Relaxed structures from a DFT study of interstitial Na at the perfect basal screw dislocation in ZnO (P63mc)

They can include metastable forms and reference structures, such as a clean host or a free molecule. Learned potentials proposed many of the starting structures, and made any amorphous part.

The defect in the perfect supercell (NaO288Zn288), relaxed in r2SCAN:
577
Lattice="16.8108 -15.6338 0 16.8108 15.6338 0 0 0 12.941" pbc="T T T"
O 18.657 -13.674 0
Zn 14.94 -13.045 0
O 14.951 -11.068 0
O 20.547 -11.04 0
Zn 13.082 -10.439 0
Zn 18.663 -10.414 0
O 13.088 -8.462 0
O 18.683 -8.447 0
O 24.279 -8.445 0
Zn 9.344 -7.821 0
Zn 14.954 -7.832 0
Zn 20.548 -7.812 0
O 14.958 -5.855 0
O 9.345 -5.835 0
O 20.551 -5.84 0
O 26.145 -5.845 0.001
Zn 7.479 -5.207 0
Zn 13.091 -5.233 0
Zn 18.683 -5.215 0.001
Zn 24.28 -5.21 0.001
O 13.091 -3.254 0
O 7.494 -3.207 0
O 18.684 -3.239 0
O 24.278 -3.235 0.001
O 29.875 -3.247 0.001
Zn 9.408 -2.702 0
Zn 3.731 -2.606 0
Zn 14.96 -2.62 0
Zn 20.55 -2.606 0.001
Zn 26.145 -2.608 0.001
O 9.518 -0.711 -0.001
O 3.789 -0.595 0
O 14.966 -0.643 0
O 20.551 -0.629 0
O 26.146 -0.631 0.001
O 31.749 -0.645 0.001
Zn 1.875 -0.018 0
Zn 13.102 -0.019 0
Zn 18.685 -0.003 0
Zn 24.281 0 0.001
Zn 29.88 -0.012 0.001
Na 5.608 0.866 -0.001
O 7.479 1.924 -0.001
O 13.077 1.959 -0.001
O 18.68 1.975 0
O 24.281 1.979 0
O 29.884 1.967 0
Zn 9.349 2.59 -0.001
Zn 14.947 2.592 -0.001
Zn 20.547 2.606 0
Zn 26.148 2.604 0
Zn 3.656 2.656 -0.001
O 9.332 4.562 0
O 14.937 4.569 0
O 20.547 4.585 0
O 26.151 4.584 0
Zn 7.48 5.223 0
Zn 13.072 5.198 0
Zn 18.678 5.204 0
Zn 24.284 5.215 0
O 13.066 7.174 0
O 18.68 7.185 0
O 24.285 7.197 0
Zn 9.339 7.816 0
Zn 14.933 7.803 0
Zn 20.544 7.821 0
O 14.93 9.78 0.001
O 20.546 9.807 0
Zn 13.063 10.409 0.001
Zn 18.671 10.414 0
O 18.683 12.402 0
Zn 14.928 13.01 0.001
O 15.872 -13.677 1.619
Zn 17.728 -13.041 1.628
O 12.145 -11.059 1.618
O 17.752 -11.067 1.618
Zn 15.879 -10.436 1.619
Zn 21.476 -10.41 1.626
O 15.887 -8.46 1.619
O 10.28 -8.448 1.616
O 21.481 -8.445 1.618
Zn 12.154 -7.839 1.618
Zn 17.75 -7.822 1.622
Zn 23.349 -7.812 1.619
O 12.159 -5.86 1.619
O 6.537 -5.825 1.614
O 17.755 -5.848 1.619
O 23.348 -5.84 1.618
Zn 10.293 -5.249 1.628
Zn 15.887 -5.223 1.619
Zn 21.481 -5.209 1.619
Zn 27.077 -5.216 1.619
O 10.304 -3.268 1.639
O 4.663 -3.209 1.629
O 15.888 -3.246 1.619
O 21.481 -3.234 1.618
O 27.076 -3.24 1.618
Zn 6.54 -2.606 1.617
Zn 12.173 -2.632 1.624
Zn 17.754 -2.612 1.619
Zn 23.348 -2.605 1.618
Zn 28.942 -2.616 1.618
O 12.193 -0.654 1.629
O 0.939 -0.645 1.613
O 6.511 -0.595 1.567
O 17.756 -0.634 1.619
O 23.349 -0.628 1.618
O 28.946 -0.638 1.616
Zn 15.89 -0.011 1.62
Zn 21.482 0.001 1.618
Zn 27.079 -0.004 1.617
Zn 32.68 -0.021 1.615
O 4.669 1.923 1.621
O 10.277 1.956 1.617
O 15.879 1.967 1.617
O 21.481 1.979 1.617
O 27.082 1.974 1.617
Zn 12.152 2.593 1.617
Zn 17.746 2.599 1.617
Zn 23.348 2.607 1.616
Zn 28.949 2.596 1.617
O 6.538 4.593 1.619
O 12.135 4.567 1.617
O 17.742 4.578 1.617
O 23.348 4.586 1.616
Zn 10.272 5.2 1.617
Zn 15.872 5.197 1.617
Zn 21.481 5.214 1.616
Zn 27.088 5.205 1.617
O 10.264 7.174 1.617
O 15.869 7.176 1.616
O 21.482 7.196 1.615
Zn 12.134 7.804 1.617
Zn 17.736 7.8 1.614
Zn 23.349 7.822 1.616
O 12.131 9.781 1.618
O 17.733 9.781 1.61
Zn 15.863 10.405 1.617
Zn 21.479 10.425 1.619
O 15.867 12.385 1.617
Zn 17.73 13.005 1.619
Zn 10.35 -0.015 1.66
Zn 6.58 2.656 1.686
Zn 4.541 -0.152 1.834
O 18.677 -13.679 3.237
Zn 14.936 -13.043 3.236
O 14.949 -11.067 3.236
O 20.55 -11.071 3.232
Zn 13.08 -10.437 3.236
Zn 18.68 -10.433 3.238
O 13.085 -8.46 3.237
O 18.685 -8.459 3.236
O 24.279 -8.447 3.236
Zn 9.343 -7.831 3.237
Zn 14.952 -7.832 3.237
Zn 20.548 -7.816 3.239
O 9.34 -5.85 3.239
O 14.957 -5.855 3.237
O 20.552 -5.844 3.237
O 26.145 -5.847 3.235
Zn 7.477 -5.219 3.236
Zn 13.091 -5.232 3.239
Zn 18.684 -5.215 3.237
Zn 24.28 -5.212 3.237
O 13.095 -3.254 3.244
O 7.473 -3.231 3.226
O 18.685 -3.239 3.236
O 24.278 -3.237 3.236
O 29.873 -3.248 3.235
Zn 9.351 -2.628 3.236
Zn 14.961 -2.621 3.239
Zn 20.551 -2.606 3.236
Zn 26.144 -2.609 3.235
O 9.335 -0.644 3.224
O 14.965 -0.643 3.241
O 20.552 -0.629 3.236
O 26.146 -0.632 3.233
O 31.745 -0.645 3.23
Zn 7.47 -0.02 3.224
Zn 18.686 -0.004 3.236
Zn 24.28 0 3.234
Zn 29.876 -0.013 3.233
O 13.077 1.963 3.236
O 18.681 1.974 3.234
O 24.281 1.979 3.234
O 29.882 1.965 3.235
Zn 3.731 2.592 3.237
Zn 9.359 2.592 3.242
Zn 14.947 2.593 3.235
Zn 20.547 2.605 3.234
Zn 26.149 2.602 3.234
O 9.335 4.566 3.234
O 14.937 4.57 3.234
O 20.546 4.584 3.233
O 26.152 4.581 3.234
Zn 13.07 5.196 3.236
Zn 18.677 5.204 3.234
Zn 24.284 5.207 3.233
O 13.065 7.173 3.235
O 18.675 7.185 3.233
O 24.283 7.188 3.23
Zn 9.339 7.813 3.235
Zn 14.933 7.799 3.234
Zn 20.543 7.809 3.232
O 14.931 9.777 3.233
O 20.541 9.796 3.231
Zn 13.063 10.408 3.236
Zn 18.656 10.381 3.238
O 18.642 12.362 3.241
Zn 14.928 13.009 3.235
Zn 3.699 -2.707 3.28
Zn 1.788 -0.016 3.269
Zn 13.106 -0.014 3.253
O 7.484 1.958 3.253
Zn 7.479 5.22 3.251
O 3.64 -0.716 3.372
O 6.531 -0.646 4.842
O 28.941 -0.639 4.848
O 21.481 7.186 4.849
O 15.873 -13.672 4.854
Zn 17.737 -13.043 4.858
O 12.145 -11.061 4.853
O 17.75 -11.069 4.853
Zn 15.88 -10.437 4.854
Zn 21.479 -10.431 4.854
O 10.279 -8.454 4.853
O 15.886 -8.461 4.854
O 21.481 -8.458 4.852
Zn 12.149 -7.833 4.853
Zn 17.751 -7.827 4.854
Zn 23.346 -7.818 4.856
O 6.546 -5.85 4.851
O 12.149 -5.854 4.853
O 17.755 -5.852 4.854
O 23.348 -5.845 4.854
Zn 10.284 -5.229 4.854
Zn 15.888 -5.224 4.855
Zn 21.482 -5.211 4.855
Zn 27.076 -5.219 4.854
O 4.679 -3.274 4.87
O 10.281 -3.248 4.853
O 15.89 -3.247 4.856
O 21.482 -3.236 4.853
O 27.073 -3.242 4.853
Zn 6.539 -2.631 4.855
Zn 12.153 -2.626 4.853
Zn 17.755 -2.612 4.855
Zn 23.349 -2.605 4.854
Zn 28.94 -2.618 4.851
O 0.886 -0.66 4.874
O 12.142 -0.646 4.852
O 17.756 -0.635 4.856
O 23.35 -0.628 4.853
Zn 4.671 -0.014 4.905
Zn 10.276 -0.024 4.854
Zn 15.891 -0.01 4.859
Zn 21.484 0.001 4.853
Zn 27.075 -0.006 4.851
Zn 32.647 -0.016 4.861
O 4.668 1.956 4.853
O 10.277 1.954 4.855
O 15.879 1.967 4.853
O 21.481 1.979 4.852
O 27.08 1.973 4.852
Zn 6.536 2.593 4.866
Zn 12.146 2.588 4.854
Zn 17.747 2.597 4.852
Zn 23.349 2.604 4.852
Zn 28.948 2.595 4.852
O 6.535 4.566 4.852
O 12.135 4.565 4.852
O 17.741 4.576 4.85
O 23.35 4.584 4.851
Zn 10.271 5.198 4.855
Zn 15.871 5.194 4.853
Zn 21.481 5.205 4.851
Zn 27.088 5.201 4.853
O 10.264 7.173 4.853
O 15.865 7.172 4.852
Zn 12.133 7.802 4.853
Zn 17.733 7.791 4.854
Zn 23.353 7.801 4.852
O 12.13 9.779 4.852
O 17.728 9.77 4.856
Zn 15.859 10.397 4.855
Zn 21.483 10.379 4.862
O 15.852 12.376 4.856
Zn 17.715 12.996 4.862
O 18.677 -13.682 6.47
Zn 14.935 -13.04 6.47
O 14.947 -11.064 6.471
O 20.548 -11.067 6.471
Zn 13.078 -10.436 6.471
Zn 18.679 -10.432 6.471
O 13.083 -8.458 6.471
O 18.685 -8.459 6.471
O 24.277 -8.458 6.47
Zn 9.346 -7.83 6.471
Zn 14.951 -7.832 6.471
Zn 20.549 -7.824 6.47
O 14.952 -5.854 6.471
O 26.145 -5.85 6.471
O 9.346 -5.85 6.471
O 20.553 -5.849 6.471
Zn 7.479 -5.229 6.471
Zn 13.086 -5.228 6.471
Zn 18.686 -5.218 6.471
Zn 24.28 -5.213 6.471
O 29.864 -3.251 6.471
O 7.477 -3.247 6.47
O 13.085 -3.25 6.47
O 18.688 -3.242 6.471
O 24.278 -3.237 6.471
Zn 3.721 -2.644 6.471
Zn 9.349 -2.63 6.47
Zn 14.953 -2.62 6.47
Zn 20.552 -2.606 6.471
Zn 26.145 -2.61 6.471
O 3.706 -0.666 6.47
O 9.338 -0.649 6.47
O 14.947 -0.641 6.47
O 20.555 -0.629 6.471
O 26.147 -0.632 6.471
O 31.719 -0.649 6.471
Zn 1.841 -0.027 6.471
Zn 7.475 -0.028 6.47
Zn 13.08 -0.019 6.47
Zn 18.689 -0.003 6.471
Zn 24.281 -0.001 6.471
Zn 29.857 -0.011 6.471
O 7.473 1.95 6.47
O 13.077 1.959 6.47
O 18.681 1.976 6.47
O 24.28 1.977 6.471
O 29.88 1.967 6.471
Zn 3.725 2.595 6.47
Zn 9.342 2.586 6.47
Zn 14.945 2.591 6.47
Zn 20.549 2.603 6.47
Zn 26.149 2.599 6.471
O 9.333 4.562 6.47
O 14.937 4.568 6.471
O 20.548 4.583 6.471
O 26.153 4.578 6.471
Zn 7.47 5.202 6.47
Zn 13.07 5.195 6.47
Zn 18.675 5.193 6.471
Zn 24.285 5.202 6.471
O 13.063 7.171 6.47
O 18.671 7.172 6.471
O 24.286 7.182 6.47
Zn 9.335 7.808 6.47
Zn 14.931 7.796 6.47
Zn 20.539 7.788 6.47
O 14.926 9.773 6.471
O 20.535 9.768 6.471
Zn 13.06 10.405 6.471
Zn 18.666 10.391 6.471
O 18.666 12.372 6.471
Zn 14.918 13.006 6.471
Zn 4.671 -0.014 8.035
O 15.873 -13.672 8.087
Zn 17.737 -13.043 8.083
O 12.145 -11.061 8.088
O 17.75 -11.069 8.088
Zn 15.88 -10.437 8.088
Zn 21.479 -10.431 8.087
O 10.279 -8.454 8.088
O 15.886 -8.461 8.088
O 21.481 -8.458 8.089
Zn 12.149 -7.833 8.088
Zn 17.751 -7.827 8.088
Zn 23.346 -7.818 8.085
O 6.546 -5.85 8.09
O 12.149 -5.854 8.088
O 17.755 -5.852 8.088
O 23.348 -5.845 8.088
Zn 10.284 -5.229 8.087
Zn 15.888 -5.224 8.086
Zn 21.482 -5.211 8.087
Zn 27.076 -5.219 8.088
O 4.679 -3.274 8.071
O 10.281 -3.248 8.088
O 15.89 -3.247 8.084
O 21.482 -3.236 8.088
O 27.073 -3.242 8.09
Zn 6.539 -2.631 8.085
Zn 12.153 -2.626 8.087
Zn 17.755 -2.612 8.086
Zn 23.349 -2.605 8.089
Zn 28.94 -2.618 8.091
O 0.886 -0.66 8.068
O 6.531 -0.646 8.098
O 12.142 -0.646 8.088
O 17.756 -0.635 8.086
O 23.35 -0.628 8.089
O 28.94 -0.639 8.094
Zn 10.276 -0.024 8.086
Zn 15.891 -0.01 8.081
Zn 21.484 0.001 8.089
Zn 27.075 -0.006 8.091
Zn 32.647 -0.016 8.081
O 4.669 1.956 8.087
O 10.277 1.954 8.084
O 15.879 1.967 8.087
O 21.481 1.979 8.089
O 27.08 1.973 8.089
Zn 6.537 2.593 8.073
Zn 12.146 2.588 8.085
Zn 17.747 2.597 8.089
Zn 23.349 2.604 8.089
Zn 28.948 2.595 8.089
O 6.535 4.566 8.089
O 12.135 4.565 8.088
O 17.741 4.576 8.091
O 23.35 4.584 8.09
Zn 10.271 5.198 8.086
Zn 15.871 5.194 8.088
Zn 21.481 5.205 8.091
Zn 27.088 5.201 8.088
O 10.264 7.173 8.088
O 15.865 7.172 8.089
O 21.481 7.186 8.092
Zn 12.133 7.802 8.088
Zn 17.733 7.791 8.087
Zn 23.353 7.801 8.089
O 12.13 9.779 8.09
O 17.728 9.77 8.085
Zn 15.859 10.397 8.087
Zn 21.483 10.379 8.08
O 15.852 12.376 8.086
Zn 17.715 12.996 8.079
O 3.64 -0.716 9.569
O 18.677 -13.679 9.704
Zn 14.936 -13.043 9.704
O 14.949 -11.067 9.706
O 20.55 -11.071 9.709
Zn 13.08 -10.437 9.705
Zn 18.68 -10.433 9.704
O 13.085 -8.46 9.704
O 18.685 -8.459 9.706
O 24.279 -8.447 9.704
Zn 9.343 -7.831 9.704
Zn 14.952 -7.832 9.705
Zn 20.548 -7.816 9.702
O 9.34 -5.85 9.702
O 14.957 -5.856 9.705
O 20.552 -5.844 9.705
O 26.145 -5.847 9.707
Zn 7.477 -5.219 9.705
Zn 13.091 -5.232 9.702
Zn 18.684 -5.215 9.705
Zn 24.28 -5.212 9.705
O 13.095 -3.254 9.697
O 7.473 -3.231 9.714
O 18.685 -3.239 9.705
O 24.278 -3.237 9.707
O 29.873 -3.248 9.708
Zn 3.699 -2.707 9.661
Zn 9.351 -2.628 9.704
Zn 14.961 -2.621 9.702
Zn 20.551 -2.606 9.706
Zn 26.144 -2.609 9.707
O 9.336 -0.645 9.716
O 14.965 -0.643 9.7
O 20.552 -0.629 9.706
O 26.146 -0.632 9.709
O 31.744 -0.645 9.712
Zn 1.788 -0.016 9.673
Zn 7.47 -0.02 9.715
Zn 13.106 -0.014 9.688
Zn 18.686 -0.004 9.705
Zn 24.28 0 9.708
Zn 29.876 -0.013 9.709
O 7.484 1.958 9.687
O 13.077 1.963 9.704
O 18.681 1.974 9.706
O 24.281 1.979 9.707
O 29.882 1.965 9.706
Zn 3.731 2.592 9.703
Zn 9.359 2.592 9.697
Zn 14.947 2.593 9.705
Zn 20.547 2.605 9.707
Zn 26.149 2.602 9.707
O 9.335 4.566 9.707
O 14.937 4.57 9.707
O 20.546 4.584 9.709
O 26.152 4.581 9.707
Zn 7.479 5.221 9.69
Zn 13.07 5.196 9.705
Zn 18.677 5.204 9.707
Zn 24.284 5.207 9.709
O 13.065 7.173 9.706
O 18.675 7.185 9.707
O 24.283 7.188 9.711
Zn 9.339 7.813 9.705
Zn 14.933 7.799 9.707
Zn 20.543 7.809 9.708
O 14.931 9.777 9.709
O 20.541 9.795 9.71
Zn 13.063 10.408 9.707
Zn 18.656 10.381 9.704
O 18.642 12.362 9.7
Zn 14.928 13.009 9.707
Zn 4.54 -0.152 11.106
O 15.872 -13.677 11.321
Zn 17.728 -13.041 11.313
O 12.145 -11.059 11.324
O 17.752 -11.067 11.323
Zn 15.879 -10.436 11.322
Zn 21.476 -10.41 11.315
O 15.887 -8.46 11.323
O 10.28 -8.448 11.325
O 21.481 -8.445 11.323
Zn 12.154 -7.839 11.323
Zn 17.75 -7.822 11.319
Zn 23.349 -7.812 11.322
O 12.159 -5.86 11.322
O 6.537 -5.825 11.328
O 17.755 -5.848 11.323
O 23.348 -5.84 11.324
Zn 10.293 -5.249 11.313
Zn 15.887 -5.223 11.322
Zn 21.481 -5.209 11.323
Zn 27.077 -5.216 11.323
O 10.304 -3.268 11.302
O 4.663 -3.209 11.312
O 15.888 -3.246 11.322
O 21.481 -3.234 11.324
O 27.076 -3.24 11.325
Zn 6.54 -2.606 11.323
Zn 12.173 -2.632 11.316
Zn 17.754 -2.612 11.323
Zn 23.348 -2.605 11.324
Zn 28.942 -2.616 11.325
O 12.193 -0.654 11.311
O 0.939 -0.645 11.328
O 17.756 -0.634 11.323
O 23.349 -0.628 11.325
O 28.946 -0.638 11.327
Zn 10.35 -0.015 11.28
Zn 15.89 -0.011 11.321
Zn 21.482 0.001 11.324
Zn 27.079 -0.004 11.325
Zn 32.68 -0.021 11.327
O 4.669 1.924 11.319
O 10.277 1.956 11.322
O 15.879 1.967 11.322
O 21.481 1.979 11.324
O 27.082 1.974 11.324
Zn 12.152 2.593 11.323
Zn 17.746 2.599 11.323
Zn 23.348 2.607 11.325
Zn 28.949 2.596 11.324
Zn 6.58 2.657 11.254
O 6.538 4.594 11.322
O 12.135 4.567 11.324
O 17.742 4.578 11.325
O 23.348 4.586 11.326
Zn 10.272 5.2 11.323
Zn 15.872 5.197 11.324
Zn 21.481 5.214 11.325
Zn 27.088 5.205 11.325
O 10.264 7.174 11.324
O 15.869 7.176 11.324
O 21.482 7.196 11.326
Zn 12.134 7.804 11.323
Zn 17.736 7.8 11.327
Zn 23.349 7.822 11.325
O 12.131 9.781 11.324
O 17.733 9.781 11.332
Zn 15.863 10.405 11.325
Zn 21.479 10.425 11.323
O 15.866 12.385 11.325
Zn 17.73 13.005 11.322
O 6.511 -0.596 11.371
Zn 7.734 -0.152 12.939
